r2SCAN run on low-density non-crystalline InGaZnO₄ (mass density 4.75 g/cm³), O atom (bonded to 4 In at 2.12 to 2.38 Å), no defects, quench #2 (remark: such values missed their lab check; a learned potential made the glass) finished: nuclear quadrupole coupling constant C_Q of ¹⁷O = 2.52 MHz, quadrupolar asymmetry parameter ηQ = 0.44